First-principles data

[r²SCAN ΔSCF on r²SCAN+rVV10 geometries] HfO2(001) (monoclinic, clean surface), surface Hf atom (bonded to 5 O and H; 0.8 Å below the adsorbate-free surface's top heavy atom; one of 2 alike) beside reacted trisilylamine (split into H8NSi3 (on Hf and O) and H (on Hf)), adsorbate coverage of 0.95 per nm² (remark: its lab check passed, but had no case like this; the surface is metastable, as it has a lower form; its calibration, in a metal, may not carry over; other products may be lower; less sure for a transition metal in a compound): core-level Hf 4f7/2 binding energy (from the vacuum level of the adsorbate-free surface, calibrated to one measured line) = 22.12 eV